DFT results

DFT (r2SCAN) gives the Hf–vacancy complex (Hf_Ga–V_O) in monoclinic Ga2O3 (Ga site with 6 O neighbours at a mean 2.00 Å and O site with 3 Ga neighbours at a mean 1.87 Å, magnetic moment 1 μ_B at q = +2 and 0 μ_B at q = +1, metastable configuration at q = +2) (remark: one charge is never the lowest (negative U); the pair isn't bound at some charges; the host also self-traps holes; such energies were too low in their lab check) a vertical photoionization energy (hole release from charge +2) of 2.02 eV. DD-r2SCAN predicts that Zn on Ti's site in anatase TiO2 (space group I41/amd) (net spin 1 μB at charge -1 and 0 μB at charge -2) (remark: one charge is never the lowest (negative U); the host also self-traps holes; such values missed their lab check) has a vertical photoionization energy (hole release from charge -1) of 2.79 eV.